DFT results

rhombohedral Co9Sc2Ca (R-3m) was studied in r²SCAN, where its net magnetic moment equals 1.09 μB per atom.
SrPd9Ga3 (C2/m) was studied in r²SCAN, where its unscreened plasma energy of free electrons equals 3.95 eV, its least unscreened plasma energy over polarisations equals 3.74 eV, its plasmonic quality −ε1/ε2 at 633 nm equals 0.22, its sunlight absorbed by an opaque piece equals 39 %, its daylight through a 10 nm film equals 25 % and its width of hyperbolic range equals 0.00 eV.
Within r²SCAN, cubic RhNbSb (F-43m) is found to have an interband ε2 (3 eV) of 21 and an interband ε2 (5 eV) of 13.
orthorhombic Al5Ag5Ba2 (Pmmm) was studied in r²SCAN, where its mean Bader charge (Ba) equals 1.19 e, its mean Bader charge (Ag) equals -0.85 e and its mean Bader charge (Al) equals 0.37 e.
Hf5Bi4 (I4/m) was studied in r2SCAN+rVV10, where its calculated band gap with spin-orbit coupling equals 0.00 eV.
Within r2SCAN+rVV10, monoclinic HgIBr3 (C2/m) is found to have a states at the Fermi level per eV per atom of its element (Hg 5d) of 0.00, a states at the Fermi level per eV per atom of its element (I 5p) of 0.30 and a states at the Fermi level per eV per atom of its element (Br 4p) of 0.066.
Within r²SCAN, orthorhombic Cr2LaB6 (Immm) is found to have a volume of 9.7 Å³ per atom.
Within r²SCAN, Rh2AuSn2 (P4/mbm) is found to have a reflectance (450 nm) of 44 %, a reflectance (550 nm) of 48 %, a reflectance (633 nm) of 44 % and a reflectance (650 nm) of 44 %.
tetragonal Zn4Ca5Ge (P4/mmm) was studied in r²SCAN, where its absorption of a small sphere in water (400 to 700 nm) equals 32 μm²/μm³ and its absorption of a small sphere in water (700 to 1350 nm) equals 6.1 μm²/μm³.
orthorhombic AlMo2V (Ama2) was studied in r²SCAN, where its elastic constant (C11) equals 422 GPa, its elastic constant (C12) equals 121 GPa, its elastic constant (C13) equals 119 GPa, its elastic constant (C22) equals 366 GPa, its elastic constant (C23) equals 163 GPa and its elastic constant (C33) equals 361 GPa.
Within r²SCAN, monoclinic GaCu (C2/m) is found to have a volume of 13.9 Å³ per atom.
Within r²SCAN, orthorhombic BiAg5Y6 (Immm) is found to have a permittivity at 633 nm (ε1) of -1.9 and a permittivity at 633 nm (ε2) of 12.
Within r2SCAN+U, double perovskite Sr2NiTeO6 (C2/m) is found to have an electrons per atom (filled shells, Ni 3d) of 8.2, a band centre from the valence band top (filled shells, Ni 3d) of -2.56 eV, an electrons per atom (filled shells, Te 5s) of 0.7, a band centre from the valence band top (filled shells, Te 5s) of -9.28 eV, an electrons per atom (filled shells, Te 5p) of 1.2 and a band centre from the valence band top (filled shells, Te 5p) of -5.35 eV.
Within r²SCAN, hexagonal La10Ge3Te3 (P-62m) is found to have an electrons per atom (filled shells, La 5d) of 2.2, a band centre from the Fermi level (filled shells, La 5d) of -1.62 eV, an electrons per atom (filled shells, La 4f) of 0.1, a band centre from the Fermi level (filled shells, La 4f) of -1.42 eV, an electrons per atom (filled shells, Ge 4s) of 1.4 and a band centre from the Fermi level (filled shells, Ge 4s) of -7.78 eV.
tetragonal AgCoLa2N (P4/mmm) was studied in r²SCAN, where its mean spins with what they induce (Co) equals 1.19 μB.
Within r²SCAN, tetragonal Al4PtB (I41/amd) is found to have a calculated band gap of 0.00 eV.
Fe2RhPd (P4/mmm) was studied in r²SCAN, where its absorption of a small sphere in water (400 to 700 nm) equals 11 μm²/μm³ and its absorption of a small sphere in water (700 to 1350 nm) equals 5.7 μm²/μm³.
Within r2SCAN+rVV10 shifted to the HSE06 gap, triclinic C20H14O2 (P-1) is found to have a refractive index at 589 nm (at 53° from b) of 1.61, a refractive index at 589 nm (at 51° from c) of 2.02 and a refractive index at 589 nm (at 40° from c) of 2.11.
monoclinic Pd4TiHf2As4 (Pm) was studied in r²SCAN (remark: metallic, and in good metals electrons carry most of the heat), where its bulk over shear modulus equals 2.47, its longitudinal sound speed equals 4.66 km/s, its transverse sound speed equals 2.39 km/s, its mean sound speed equals 2.68 km/s, its Debye temperature equals 307 K and its minimum lattice thermal conductivity equals 0.78 W/(m K).
Within r2SCAN+rVV10, tetragonal LaSr4Te5 (I4/mmm) is found to have an absorption of a small sphere in water (400 to 700 nm) of 1.8 μm²/μm³ and an absorption of a small sphere in water (700 to 1350 nm) of 5.9 μm²/μm³.
Within r²SCAN, Ca6Ag3Ge5 (Cm) is found to have a plasma frequency of 2.23 eV, a rms Fermi velocity of 3.26 ×10⁵ m/s, a resistivity times mean free path of 38.8 ×10⁻¹⁶ Ω m², a lowest plasma frequency of 0.72 eV, a highest plasma frequency of 3.30 eV and a resistivity times mean free path along best axis of 18.4 ×10⁻¹⁶ Ω m².
Within r²SCAN, hexagonal NiY2Si3 (P6/mmm) is found to have a mean interband ε2 from 800 to 2500 nm of 16.
tetragonal NpPS4 (I41/acd) was studied in r²SCAN, where its electron mass (in the ab plane) equals 7.0 m_e and its electron mass (along c) equals 8.8 m_e.
C13H11NSSe (P-1) was studied in r2SCAN+rVV10 shifted to the HSE06 gap, where its refractive index at 589 nm (at 40° from a) equals 1.67, its refractive index at 589 nm (at 52° from c) equals 2.15 and its refractive index at 589 nm (at 38° from b) equals 2.30.